Calculated properties

At the HSE06 ΔSCF level, an Al atom (bonded to 1 H at 1.64 Å and 3 O at 1.74 to 1.78 Å; bonded to the added H; 0.2 Å into the amorphous Al2O3 from the interface) at an O vacancy with added H (charge -1; 0.3 Å into the amorphous HfO2 from the interface) in a stack of all-amorphous HfO₂-on-Al₂O₃ stack (remark: atoms' shifts narrowly missed their lab check; one small model of the interface; includes a wider rearrangement of the stack; the frozen core made Al's shifts 12% off in test molecules) shows an Al 2p binding energy shift with respect to the same atom without the defect of 0.06 eV.

At the HSE06 ΔSCF level, an Al atom (bonded to 5 O at 1.80 to 1.90 Å; bonded to the added O; 2.7 Å into the amorphous Al2O3 from the interface) at interstitial O (charge -2; 2.8 Å into the amorphous Al2O3 from the interface) in a stack of all-amorphous Al₂O₃-on-InGa₃Zn₂O₈ stack (remark: atoms' shifts narrowly missed their lab check; one small model of the interface; includes a wider rearrangement of the stack; the frozen core made Al's shifts 12% off in test molecules) shows an Al 2p core-electron binding energy shift (ΔCEBE), zeroed at the interior average of the amorphous Al₂O₃ film without the defect of -1.54 eV.